Computed values

r²SCAN+rVV10 with HSE06 band edges predicts that As on Se's site in zinc-blende MgSe in F-43m has a number of unpaired electrons in the +3 charge state of 0.00, a number of unpaired electrons in the +2 charge state of 1, a number of unpaired electrons in the 0 charge state of 1 and a number of unpaired electrons in the -1 charge state of 0.00.
r²SCAN predicts that a Zn5V4(101) slab in #139 (terminated by V2Zn over VZn2) has an E_vac − E_F of 3.8 eV.
r²SCAN predicts that the (100) surface of MgNbF6 in C2/m (ending in half a plane of F over 2 F and MgNb) has a computed energy gap at the surface of 0.34 eV.
r²SCAN+U predicts that a V2CaO4(130) slab in #20 (terminated by CaO over 2 O) has an energy of occupied surface states above the valence band maximum of 0.22 eV, an unoccupied surface-state position below the conduction band edge of 0.12 eV and a half the trace of the surface stress tensor (tensile positive) of 2.0 N/m.
HSE06 predicts that the N–vacancy complex (N_O–V_O) in monoclinic ZrO2 in #14 (remark: at or just beyond a band edge in HSE06) has a (-/2-) thermodynamic transition level above the valence band edge of 5.21 eV and a (-/2-) thermodynamic transition level below the conduction band edge of -0.01 eV.
HSE06 gives a 3R-GaAgO2(01-15) slab (terminated by half a layer of Ag over O, from the bulk band edges) a CBM depth below vacuum of 3.4 eV.
r²SCAN with HSE06 band edges gives Cu vacancy in CuInSiS4 in I-4 (remark: further charges may be stable) an emission FWHM at room temperature for electron capture in charge state 0 of 0.26 eV.
HSE06 predicts that a B vacancy (V_B) in C2H9BKN in #14 has a (+/0) thermodynamic transition level above the valence band edge of 3.10 eV, a (+/0) thermodynamic transition level below the conduction band edge of 1.92 eV, a (0/-) thermodynamic transition level above the valence band edge of 3.98 eV and a (0/-) thermodynamic transition level below the conduction band edge of 1.04 eV.
r²SCAN gives the (131) surface of NdNiGe3 in Cmmm (ending in NiGe3 over 2 Nd) a surface energy of 1.1 J m⁻².
r²SCAN+U predicts that a double perovskite WMnBa2O6(100) slab in #225 (terminated by half a layer of Ba over O) has an outward shift δz of outer Ba atoms with respect to mid-slab of -0.30 Å.
r²SCAN gives a neutral Ag vacancy (V_Ag) in Ag3AsS3 in #161 (Ag-rich) a formation energy of 0.3 eV.
r²SCAN with HSE06 band edges gives a Mg-for-Li substitution (Mg_Li) in Mo3InLiO8 in #156 (remark: further charges may be stable) a number of unpaired electrons in the +1 charge state of 0.00 and a number of unpaired electrons in the 0 charge state of 1.
HSE06 gives a S-for-N substitution (S_N) in ZrMgN2 in #141 a (+/0) thermodynamic transition level above the valence band edge of 1.60 eV and a (+/0) thermodynamic transition level below the conduction band edge of 0.00 eV.
r²SCAN predicts that V5Se4 in #12 has a volume per atom of 18 Å3/atom.
r²SCAN with HSE06 band edges gives interstitial Al in AlTaO4 in I41md (remark: further charges may be stable) a ZPL (h⁺ capture at q = +2) of 3.49 eV, a relaxation energy E_rel (hole capture, initial charge +2) of 0.97 eV, an average phonon energy for hole capture in charge state +2 of 77 meV, a lower limit of the Huang-Rhys parameter for hole capture at q = +2 of 12.5, a classical barrier for nonradiative hole capture in charge state +2 of 1.65 eV and a vertical emission energy for radiative hole capture by the +2 state of 2.53 eV.
HSE06 gives Li_i diffusion in ordered zinc-blende GaInAs2 in #115 (q=+1) an E_m in the (0 0 1) plane of 0.52 eV.